Simulation summary

crystal & space group & method & formation energy [eV/atom] & experiment \\
\hline
Zn2SiSe4 & I-4 & r2SCAN & -0.7 & - \\
Cs3Mg2H7 & P21/m & r2SCAN & -0.3 & - \\
CeHfF$_7$ & #4 & r2SCAN+rVV10 & -4.2 & - \\
LiMgAlH$_6$ & #150 & r2SCAN & -0.3 & formation enthalpy = -186.4 kJ/mol \\
triclinic dimagnesium diborate & - & r2SCAN & -2.9 & - \\
Sr3B2S6 & C2/c & r2SCAN+rVV10 & -1.6 & - \\
GaSiO3 & P-31m & r2SCAN & -2.3 & - \\
Li5Fe7O12 & P2/m & r2SCAN+U & -1.8 & - \\
GdZnGa & #194 & r2SCAN & -0.6 & - \\
Sc$_2$Ni$_3$Si$_4$ & #64 & r2SCAN & -0.8 & - \\
langasite-type strontium niobium gallium silicate & - & r2SCAN & -2.9 & - \\
K2HfSi3O9 & P63/m & r2SCAN & -3.1 & - \\
orthorhombic caesium calcium iodide & - & r2SCAN & -1.9 & - \\
Ba2ZnO3 & Pnma & r2SCAN & -2.4 & - \\
Hf$_4$AlC$_3$ & #194 & r2SCAN & -0.9 & - \\
CaRu$_2$Ga$_2$B & #123 & r2SCAN & -0.5 & - \\
YZnSn2 & P4/nmm & r2SCAN & -0.5 & - \\
rock salt calcium monosulfide & #225 & r2SCAN & -2.5 & formation enthalpy = -482 kJ/mol (cubic) \\
LuRuGe & Pnma & r2SCAN+rVV10 & -0.8 & - \\
olivine-type CaMnGeO$_4$ & - & r2SCAN+U & -2.5 & - \\
Co$_2$ZnSi & #123 & r2SCAN & -0.3 & - \\
Mg$_4$SiS$_6$ & #9 & r2SCAN & -1.4 & - \\
HfTi$_2$N & #65 & r2SCAN & -1.1 & - \\
TcNi & P4/mmm & r2SCAN & 0.0 & - \\